First-principles data

Crystal & System & Functional & Remark & Binding energy E_b (> 0 if bound) with respect to the H interstitial 7.9 Å deep in Si, for E_F at the Si VBM [eV] & E_bind w.r.t. interstitial H lying 7.9 Å into the Si (mid-gap Fermi energy in Si, positive for exothermic binding) [eV] & E_bind w.r.t. interstitial H lying 7.9 Å into the Si (ε_F = E_CBM of Si, positive if exothermic) [eV] \\
\hline
complex of hydrogen with a Si dangling bond (back-bonded to 2 Si + 1 O) in the near-interface region of Al2O3 on Si(001) & 0.6 Å into the Si from interface 1, the upper (001) face of Si against Al2O3 & HSE06 & one site in one model; a lower structure may be missing; this method missed its lab check & 1.48 & 2.60 & 2.31 \\